First-principles data

Compound & Symmetry & System & Method & Remark & Result \\
\hline
4H-SiC(0001), with one H on each top Si atom, after adsorbing 2.0 HF per nm² & - & reaction HF(g) → HF(surface, split or whole), in-plane supercell area: 0.98 nm2 & RPBE//r2SCAN+rVV10 & r2SCAN+rVV10 missed its lab check on metals; a rebuilt layer, which a real surface needn't reach; on the hexagonally stacked one of this polytype's two terraces & coverage-averaged reaction energy, 0 → this coverage -0.58 eV; interval-averaged reaction energy (coverage from 1.0/nm² to the current coverage) -1.45 eV \\
monoclinic zirconia & - & H at an interstitial site next to a native O interstitial, net charge -1 e & r²SCAN & such values missed their lab check & initial-state ΔEB(O 1s), defective minus perfect crystal, for a single atom 2.8 Å from the defect centre (lower signed value of 2 site types there) -0.38 eV; O 1s BE(defective) − BE(pristine), initial state only, single atom, higher-valued of 2 kinds of site at 2.8 Å from the defect centre -0.14 eV; O 1s binding energy shift relative to defect-free bulk in the initial-state approximation (single atom 2.9 Å from the defect centre) -0.13 eV; O 1s binding energy shift relative to defect-free bulk in the initial-state approximation (single atom 4.3 Å from the defect centre) -0.27 eV \\
step in which adsorbed AlH(CH3)2Cl and adsorbed RuCl(CO)3 react to give adsorbed Ru(CH3)Cl(CO)3 and adsorbed AlH(CH3)Cl on Al-terminated RuAl(100) & - & - & harmonic transition-state theory on rev-vdW-DF2 & this method missed its lab check on barriers & base-10 logarithm of the per-site forward rate constant in s⁻¹ at 200 °C and unit coverages -7.5; base-10 logarithm of the per-site forward rate constant in s⁻¹ at 300 °C and unit coverages -4.1; base-10 logarithm of the per-site forward rate constant in s⁻¹ at 400 °C and unit coverages -1.8; log10(k_rev/s⁻¹) at 300 °C, per site at unit coverages 3.4 \\
aqueous reaction Si(NH2)3-NHSiF3 + HF + H3O⁺ (Si–N cleavage, silicon nitride cluster model) & - & 3 additional explicit water molecules, 1 M preassociated etchant, alternative associative pathway, not the lowest path found & LC-ωPBE-D3(BJ)/SMD//B3LYP-D4 & this method missed its lab check; ωB97M-V's Si-N barriers are far below those from measured etch rates & effective activation Gibbs energy at 25 °C (maximum rise above the lowest preceding minimum, reactants included) 91.5 kJ/mol \\
the reaction Al(CH3)3* + RhCl(PF3)2* → Al(CH3)3Cl* + Rh(PF3)2* on Al/Rh-terminated RhAl(110) & - & - & optB88-vdW//rev-vdW-DF2 & this method puts whole depositions too far uphill; a pose with a barely broken bond is lower & energy change of the surface reaction, each species adsorbed on its own -0.36 eV \\
sinoite (disilicon dinitride oxide) & - & O vacancy defect, charge -2, atom: N with 3 Si at 1.67 to 1.77 Å, 2.8 Å from the defect & HSE06 ΔSCF on r2SCAN geometries & such values missed their lab check & ΔBE(N 1s) vs. defect-free bulk -2.68 eV \\
gas-phase dissociation InH3(NHMe2) → InH3 + HNMe2 & - & - & ωB97M-V//ωB97X-D3(BJ) & not checked against measurements & bond dissociation energy at 0 K 0.89 eV \\
monoclinic hafnium oxide & P21/c & Cd substitutional on Hf, spin magnetic moments of 2 and 1 μB in charge states +2 and +1, respectively & HISS & the same atoms are lower as another defect; the carrier changes its orbital on the way; the host also self-traps holes; such barriers missed their lab check, and real ones can be far lower & Eb (Marcus), hole capture, q = +1 0.06 eV \\
the reaction Ta(NH)I2* → TaNI2* + H* on N-terminated ε-TaN(10-11) & - & - & rev-vdW-DF2 & - & breaking N-H bond distance at the TS 1.37 Å; magnitude of the imaginary vibrational wavenumber at the saddle point, slab kept rigid 1626 1/cm; q_Bader(ads) at the TS -0.55 e; ZPE correction to Ea,fwd -0.13 eV \\
bare Mo(110) & - & reaction MoO2(acac)2 → MoO(acac)2* + O* (MoO2(acac)2 = bis(acetylacetonato)dioxomolybdenum) at a full inhibitor layer of aniline (bound by aniline → C6H6N* + ½ H2; 2.6 per nm²), 1.54 nm² cell & rev-vdW-DF2//r2SCAN+rVV10 & not checked against measurements & reaction energy with the products still adsorbed, referenced to the separated reactants -1.39 eV \\
gaseous Sn(dmamp)2 & - & name: bis(1-dimethylamino-2-methyl-2-propoxo)tin & binary-encounter-Bethe (BEB) theory on Hartree-Fock orbitals with an ωB97M-V threshold & not checked against measurements & total electron ionization cross section at 8 eV 0.262 Å²; total electron ionization cross section at 10 eV 0.922 Å²; total electron ionization cross section at 12 eV 2.03 Å²; total electron ionization cross section at 15 eV 5.13 Å²; total electron ionization cross section at 20 eV 13.8 Å²; total electron ionization cross section at 30 eV 27.3 Å² \\
a-SiO2 with an OH site density of 4.1 sites/nm² & - & reaction OH* + Hthd → thd* + H2O (Hthd = 2,2,6,6-tetramethyl-3,5-heptanedione (enol)), 1.45 nm² periodic slab model & optB88-vdW//r2SCAN+rVV10 & not checked against measurements; one patch of a glass that a learned potential made; the slab has a lower form & reaction energy with the products still adsorbed, referenced to the separated reactants -0.89 eV; E(separated products) − E(separated reactants) -0.48 eV; desorption energy E_des of the gas-phase product 0.41 eV \\
gas-phase reaction Zr(CH3)2Cp2 → Zr(CH3)2Cp + Cp & - & - & rev-vdW-DF2//PBE0-D3(BJ) & not checked against measurements & enthalpy of reaction at 298 K 415.8 kJ/mol \\
clean (10-10) facet of wurtzite-structure ZnO & - & reaction Zn* + 2 H(Me2amd)(g) → Zn vacancy holding 2 H + Zn(Me2amd)2(g) (Me2amd = N,N'-dimethylacetamidinate) at a top Zn atom (originally bonded to 3 O), in-plane supercell area: 1.34 nm2 & r2SCAN+rVV10 & this method missed its lab check on which materials etch & overall reaction energy per atom removed 0.13 eV \\
O vacancy filled by one H in amorphous Ga2O3 & - & q = +1, d(H–Ga) = 1.64 Å, 1.85 Å, d_min(H···O) = 2.54 Å & r²SCAN & a learned potential made the glass; this method's wavenumbers just missed their lab check & highest harmonic vibrational frequency of H 1664 1/cm; net atomic charge of H from Bader analysis -0.46 e \\
beta-silicon nitride & P63/m & Rh at an interstitial site, spin magnetic moments of 1 and 2 μB in charge states +2 and +1, respectively & DD-r2SCAN & a lower electronic state was found; such values missed their lab check & vertical PL energy, conduction band electron captured by the defect at q = +2 5.11 eV; vertical valence-band-to-defect transition energy, initial charge +2 1.84 eV \\
InGaZnO4 in a low-density amorphous state at 5.53 g/cm³ & - & Zn atom (bonded to 4 O at 1.93 to 2.09 Å), defect-free, melt-quenched sample 5 & LAK on r2SCAN geometries & such values missed their lab check; a learned potential made the glass & ⁶⁷Zn quadrupole coupling C_Q (eQV_zz/h) 17.9 MHz \\
hydrogenated amorphous silicon carbide (SiC:H) with 42% H (modelled as Si40C44H60) & - & reaction Si-Si + H2O → Si-OH + H-Si of one molecule with one Si-Si bond, at one 2.31 Å bond picked as typical, with the attacked Si bonded to 1 H, 2 C and 1 Si, and the leaving Si to 2 C and 2 Si at angles of 103°, 113° and 114° to the bond & r2SCAN on r2SCAN+rVV10 geometries & the same calculation in r2SCAN+rVV10 missed its lab check on reaction energies; the glass is a bond-switching model & E(product) − E(empty glass) − E(free molecule) 0.48 eV \\
2×1-reconstructed Si(001), otherwise H-terminated & - & reaction Br* + H* → HBr(g) (recombinative desorption) at the two atoms of one dimer (Si-Br and Si-H), 2.36 nm² simulation cell & transition-state theory on rev-vdW-DF2//r2SCAN+rVV10 & r2SCAN+rVV10 missed its lab check on barriers; a lower path may exist; the products lie above the transition state & log10 k (k in s⁻¹) at 400 °C -6.2; log10 k (k in s⁻¹) at 600 °C -1.5; log10 k (k in s⁻¹) at 800 °C 1.5; log10 k (k in s⁻¹) at 1000 °C 3.6 \\
solution-phase equilibrium CN⁻ + [Cu(H2O)6]²⁺ ⇌ [Cu(CN)(H2O)4]⁺ + 2 H2O (solvent: water) & - & ligand, in any protonation state: cyanide & r2SCAN-D4/SMD//B3LYP-D4 with 12 explicit outer waters & the same calculation in ωB97M-V/SMD missed its lab check; the method's mean absolute error on like measurements is 1.9 log units & log10 of the stability constant at 25 °C 13.4 \\
Mg3Ir & P63cm & DFT-r2SCAN optimised crystal structure & HSE06 + Boltzmann transport with a constant mean free path & the same calculation in r2SCAN missed its lab check; the mean Hall coefficient's sign depends on the scattering that is assumed & low-field Hall coefficient R0 for H ∥ a at T = 295 K -0.261 ×10⁻¹⁰ m³/C; weak-field ordinary Hall constant at 295 K for a c-axis field (positive if hole-like) -0.188 ×10⁻¹⁰ m³/C; orientationally averaged weak-field ordinary Hall coefficient at 295 K -0.237 ×10⁻¹⁰ m³/C \\
shorted HfO2-based FeCAP (Pca21 phase, (111) orientation) with NiSi2(111) electrodes terminated by silicon & - & thickness = 6 cation planes, misfit strain applied to the fluorite-type NiSi2 electrodes, abrupt interfaces and a single domain assumed, polarization w.r.t. nonpolar cubic fluorite & RPBE on r2SCAN+rVV10 geometries & not checked against measurements; the electrode is strained by up to 6.5% & through-thickness electric field in the film (positive along P, negative against it) 3.0 MV/cm \\
bare (100) face of TiN & - & reaction [C2H6N]* + MoCp2H2 → H* + [C2H6N]MoH(C5H5)2 (MoCp2H2 = bis(cyclopentadienyl)dihydridomolybdenum) at a full inhibitor layer of bis(dimethylamino)dimethylsilane (bound by SiMe2(NMe2)2 → SiC4H12N* + C2H6N*; 1.1 per nm²), 1.78 nm² periodic slab model & optB88-vdW//r2SCAN+rVV10 & not checked against measurements; from a constrained structure, not a true saddle; its electronic state is in doubt; the true top may be higher & activation barrier relative to the adsorbed state 2.88 eV \\
isolated neutral Cr–Ge diatomic system & - & lowest state found, referenced to the free atoms & scalar-relativistic ωB97M-V & not checked against measurements & energy relative to the separated atoms at R = 0.25 Å 8208.8 eV; energy relative to the separated atoms at R = 0.3 Å 5330.2 eV; energy relative to the separated atoms at R = 0.35 Å 3665.1 eV; energy relative to the separated atoms at R = 0.4 Å 2556.9 eV; energy relative to the separated atoms at R = 0.45 Å 1765.9 eV; energy relative to the separated atoms at R = 0.5 Å 1250.6 eV \\
cleavage of the Si–O bond in Si(CH3)2(OH)-OH, a molecular model of low-k organosilicate glass, by aqueous HF + H3O⁺ & - & 3 additional explicit water molecules, 1 M preassociated etchant, direct pathway without adduct formation & ωB97M-V/SMD//B3LYP-D4 & this method missed its lab check & G(reactant complex) − G(separated reactants) at 25 °C 11.6 kJ/mol; Gibbs free energy of the transition state (Si–F formation, Si–O cleavage, 3 H transfers) relative to the separated reactants at 25 °C 56.8 kJ/mol; product-complex free energy at 25 °C, referenced to the free reactants -15.2 kJ/mol \\
reaction Ru(dmbd)(CO)3(g) + 6 (CH3)2NNH2(g) → Ru(s) + 6 CH3NCH2(g) + 6 HCN(g) + 3 CO(g) + 11 H2(g) & - & dmbd: 2,3-dimethylbutadiene & rev-vdW-DF2 & this method missed its lab check, putting depositions too far uphill & electronic reaction energy ΔEr 14.61 eV; reaction free energy ΔG(T = 200 °C, pi = 1 bar for each gas) -1.71 eV; reaction free energy ΔG(T = 300 °C, pi = 1 bar for each gas) -4.42 eV; reaction free energy ΔG(T = 400 °C, pi = 1 bar for each gas) -7.16 eV \\
gas-phase dissociation GaH3(NH3)⁺ (in loosely held pieces) → GaH3⁺ (as loosely held pieces) + NH3 & - & - & ωB97M-V//ωB97X-D3(BJ) & not checked against measurements & dissociation energy (T = 0 K) 2.50 eV \\
interstitial H in amorphous In-Ga-Zn oxide (In:Ga:Zn = 5:1:6) & - & 162-atom sample no. 7 & HSE06 + transition-state theory with r2SCAN prefactors & a learned potential made the glass; the activation energy is too high, to judge by measurements & Ea(D) of the defect (q = +1, 100–400 °C) 1.08 eV; log D0 (base 10, D0 in cm²/s) from the Arrhenius relation D = D0 exp(-Ea/kT), q = +1, 100 to 400 °C -1.7 \\
gaseous Si(O)MeF⁻ & - & doublet, anion of: fluoro(methyl)oxosilicon & ωB97X-D3(BJ) & - & q_Hirshfeld(Si) 0.11 e; q_Hirshfeld(O) -0.61 e; Hirshfeld charge of the methyl ligand -0.22 e; q_Hirshfeld(F) -0.28 e; integrated spin density on the Si atom (Hirshfeld partitioning) 0.67; integrated spin density on the O atom (Hirshfeld partitioning) 0.14 \\
a-In–Ga–Zn–O with cation ratio In:Ga:Zn = 1:1:4 & - & O atom (bonded to 3 Zn; 3.76 Å from the defect) at an O vacancy (charge 0; the missing O was bonded to 1 In, 1 Ga and 2 Zn; nearest metals Ga at 1.6 Å, Zn at 1.7 Å, In at 2.4 Å, Zn at 2.6 Å and Zn at 3.3 Å) & r²SCAN & such values missed their lab check; a learned potential made the glass & NQCC C_Q for ¹⁷O -3.79 MHz; asymmetry parameter η of the electric field gradient tensor 0.67 \\
bare Co(0001) slab & - & surface Co atom (bonded to 9 Co, and to 2 C of the adsorbate; 0.1 Å above the adsorbate-free surface's top heavy atom) beside the adsorbed product of the step aniline → NHPh* + H* (aniline dissociates at a bond to H), surface concentration Γ = 1.19 nm⁻² & r2SCAN on r2SCAN+rVV10 geometries & the product may have lower forms & Q_Bader of Co (ground state) 0.13 e; final-state Bader charge of Co, including the core-hole charge 0.01 e; local spin moment ms(Co) in the ground state 1.62 μB; Co local spin moment in the core-ionized state 0.35 μB \\
rutile cell of 8 TiO2 formula units in which 1 Al and 1 Ta occupy Ti sites & - & (110) film commensurately strained to a SnO2 substrate, minimum-energy configuration among those examined, Cm symmetry & r2SCAN+rVV10 & not checked against measurements; functionals give different space groups; for one orientation of the dopants & strain-induced energy change ΔE from the zero-stress state 309.0 meV per formula unit; mean in-plane stress σ∥ (tension positive) 19.5 GPa; in-plane lattice-mismatch strain via basal parameter a (negative if compressive) 3.64 %; strain applied to the film plane via the c lattice parameter (tension positive) 8.25 % \\